Q: What does r2SCAN ΔSCF on r2SCAN+rVV10 geometries give for a surface Ru atom (bonded to H, O and 9 Ru, and to C of the adsorbate; 1.1 Å below the adsorbate-free surface's top heavy atom) beside the adsorbed product of the step Ru(EtCp)2 → C14H17Ru* + H* (Ru(EtCp)2 dissociates at a C-H bond of an ethyl's CH3) on Ru(0001), with a quarter layer of O in hcp hollows (2×2) (coverage 0.99 per nm²) (remark: its lab check passed, but had no case like this; the product may have lower forms)?
A: The core-level Ru 3d5/2 binding energy (from the Fermi level, calibrated to one measured line) is 280.15 eV, the core-level Ru 3d5/2 binding-energy shift (relative to the substrate's own line) is 0.15 eV, the initial-state part of the Ru 3d5/2 shift (relative to the substrate's own line) is 0.25 eV and the final-state (screening) part of the Ru 3d5/2 shift (relative to the substrate's own line) is -0.10 eV.

Q: What does PBEsol ΔSCF on r2SCAN+rVV10 geometries give for a surface Ru atom (bonded to 6 Al and 4 Ru, and to Cl of the adsorbate; level with the adsorbate-free surface's top heavy atom; one of 2 alike) beside reacted ClF3 (split into Cl (on Al and Ru), F (on Al and Ru) and 2 × F (on Al)) on bare RuAl (110) substrate (adsorbed at a surface density of 1.00 × 10¹⁴ per cm²) (remark: its lab check passed, but had no case like this; its calibration, in a metal, may not carry over; other products may be lower)?
A: The core-level Ru 3d5/2 binding energy (from the Fermi level, calibrated to one measured line) is 278.57 eV.